{"formula": "GaAl₃Cu₄Ag₄Ti₄", "sg": "P4̄3m", "xc": "TM", "remark": "doubtful: it includes the strain energy of another functional's geometry", "enthalpy of formation [eV/atom]": -0.13}
{"formula": "NiIn2Te4", "sg": "C2", "xc": "PBEsol", "average volume per atom [Å³ per atom]": 30.2}
{"formula": "YCu4Ga", "sg": "Cmmm", "case": "neutral Ga-on-Cu antisite (8-fold site), 36-atom cell, from the pure elements", "xc": "HSE06", "remark": "doubtful: it includes the strain energy of another functional's geometry", "formation enthalpy [eV]": -0.52}
{"formula": "scheelite-type BaMoO4", "sg": "I41/a", "case": "Fe substituting for Mo, 1 in 4", "xc": "PBEsol", "total spin moment per cell [Bohr magnetons]": 2, "maximum atom-resolved spin moment [Bohr magnetons]": 1.230}
{"formula": "ZrTaRu", "sg": "I4mm", "xc": "r²SCAN", "enthalpy of formation [eV/atom]": -0.41}
{"formula": "ZnNaK₂F₆(110) surface", "sg": "Fm3̄m", "case": "11.7 Å film", "xc": "LDA", "WF [eV]": 7.81}
{"formula": "β-CuRbC₂(110) surface", "case": "12.6 Å film", "xc": "HSE06", "CBM depth below vacuum [eV]": 2.15}
{"formula": "AlPt₆Zr", "sg": "P4/mmm", "case": "neutral point defect V_Pt (next to 4 Al and 8 Pt), 32-atom cell", "xc": "optPBE-vdW", "density of states N(E) averaged over approximately E_F ± 0.4 eV [states/eV per atom]": 0.435}
{"formula": "Rh₂Ta(100) surface", "sg": "Cmmm", "case": "3.9 Å film", "xc": "BEEF-vdW", "WF [eV]": 4.87}
{"formula": "half-Heusler PtYbSb", "case": "neutral point defect Sb_Pt, 24-atom cell, from the pure elements", "xc": "HSE06", "remark": "doubtful: it includes the strain energy of another functional's geometry", "formation enthalpy [eV]": 1.39}
{"formula": "CrV₅(100) surface", "sg": "Cmmm", "case": "10.4 Å film", "xc": "PBEsol", "density of states N(E) averaged over approximately E_F ± 0.2 eV [states/eV per atom]": 1.482}
{"formula": "SrAu2AgAl2", "sg": "P-3m1", "case": "(11-20) surface, 8.8 Å film", "xc": "HSE06", "density of states N(E) averaged over approximately E_F ± 0.2 eV [states/eV per atom]": 0.320}
{"formula": "cubic barium disilicide(001) surface", "case": "15.0 Å film", "xc": "r²SCAN", "average nearest-neighbor distance ⟨d_NN⟩ [angstrom]": 2.698, "film thickness t from the outermost nuclear positions [angstrom]": 13.76, "separation of the closest pair of atoms [angstrom]": 2.311}
{"formula": "AlGa₂MgCa", "sg": "I4̄m2", "xc": "HSE06", "remark": "doubtful: it includes the strain energy of another functional's geometry", "enthalpy of formation [eV/atom]": -0.38}
{"formula": "WTaSe₄", "sg": "P6̄m2", "xc": "LDA", "density of states N(E) averaged over approximately E_F ± 0.4 eV [states/eV per atom]": 0.384}
{"formula": "CoLaC(010) surface", "sg": "P2₁/c", "case": "6.2 Å film", "xc": "HSE12s+SOC", "calculated minimum direct band gap [eV]": 0.425}
{"formula": "Pd₂VTa", "sg": "P4mm", "xc": "RPA@PBEsol", "remark": "doubtful: it includes the strain energy of another functional's geometry", "mixing enthalpy with respect to P4/nmm TaPd and P4/nmm VPd [meV atom⁻¹]": 10.44}
{"formula": "In₂AgAu₈", "sg": "Immm", "xc": "r²SCAN", "enthalpy of formation [eV/atom]": -0.12}
{"formula": "Hf2CoN2", "sg": "I4/mmm", "case": "(001) surface, 5.8 Å film", "xc": "LDA", "density of states N(E) averaged over approximately E_F ± 0.2 eV [states/eV per atom]": 0.538, "maximum atom-resolved spin moment [Bohr magnetons]": 0.388}
{"formula": "Po₂Bi₂S", "sg": "R3̄m", "case": "atomically thin sheet, 2 layers", "xc": "rev-vdW-DF2", "cleavage energy [J/m^2]": 0.34}
{"formula": "CdPb₅S₆(100) surface", "sg": "C2/m", "case": "10.1 Å film", "xc": "SCAN", "ionization potential [eV]": 5.54}
{"formula": "Th3P4-type zirconium(IV) nitride", "case": "point defect Re_Zr, 1 in 12", "xc": "HSE06", "calculated maximum gap around the Fermi energy [eV]": 0.698, "calculated ε(lowest unoccupied) − ε(highest occupied) [eV]": 0.698, "total spin moment per cell [Bohr magnetons]": 1, "maximum atom-resolved spin moment [Bohr magnetons]": 0.671, "experiment": "undoped Zr3N4 (cubic Th3P4 type, I-43d): band gap = 1.6 eV (direct; spectroscopy combined with theory, soft X-ray spectroscopy)"}
{"formula": "Y₄SbP₂Bi", "sg": "P4/mmm", "xc": "LAK", "density of states N(E) averaged over approximately E_F ± 0.4 eV [states/eV per atom]": 0.086}
{"formula": "Sn₃TeSe₃", "sg": "P2₁/m", "xc": "PBEsol", "density of states N(E) averaged over approximately E_F ± 0.4 eV [states/eV per atom]": 0.389}